Calculated properties

We ran r2SCAN on r2SCAN+rVV10 geometries on a surface N atom (bonded to 2 H, and to O of the adsorbate; donating an H bond to N; 0.5 Å above the adsorbate-free surface's top heavy atom) beside reacted atomic O (turned into H2NO (with NH2 from the slab, on Si)) on (10-10) face of beta-Si3N4 bearing 4.5 NH2 and 4.5 NH species per square nanometre (coverage 0.76 × 10¹⁴ cm⁻²) (remark: other products may be lower) and found that its Bader atomic charge q(N) in the electronic ground state is -0.63 e.